Calculated properties

PET-OMat-S (machine-learned potential) predicts that Na2CdSiSeS3 (Cmc2_1) has a bulk modulus B_0 of 26 GPa.
mTASK predicts that In6Ga2N (Fm-3m) (on the lattice of Sc6Ga2N) has a calculated electronic band gap of 0.0 eV.
MACE-MPA-0 (machine-learned potential) predicts that Zn2Sn2SiO8 (C2/m) has a lowest Γ-point phonon frequency excluding acoustic modes (imaginary reported as negative) of -207.1 cm^-1.
LDA gives Cs2NaVI6 (P-3m1) (+3% shear strain between [1-100] and [0001]) a spin polarisation near the Fermi level of 100 % and a highest spin moment of any atom of 1.876 μB.
PBEsol+D3(BJ) predicts that STe2 (Fmm2) (remark: doubtful: it includes the strain energy of another functional's geometry) has an E_form of 0.1 eV/atom.
PBEsol gives orthorhombic CsPbBr3 an effective mass of electrons of 0.65 m_0.
PBEsol predicts that Ta3Cr5 (Cmmm) (+3% uniaxial strain along [010]) has a DOS within ~0.2 eV of E_F of 0.677 states/eV per atom, a strain energy E_s of 7.377 meV atom⁻¹ and a stress along the uniaxial loading direction (positive for tension) of 5.820 GPa.
rev-vdW-DF2 predicts that MgO (Fm-3m) (remark: doubtful) has an average nearest-neighbor distance of 2.111 Å and an average nearest-neighbor distance at the 2-coordinate Mg site of 2.111 Å.
PBEsol gives Li2Ta2SeTe3 (P3m1) an effective mass of electrons of 0.41 m_0.
MACE-MPA-0 (machine-learned potential) gives Rh5Pt3 (I-4m2) a bulk modulus B_0 of 264 GPa.
HLE16 predicts that CS2 (Cmce) (-1.6% biaxial strain in the (001) plane) has a calculated electronic band gap of 3.8 eV.
HSE06 predicts that NbFe4Co (F-43m) has a net spin moment of 1.9 Bohr magnetons per atom.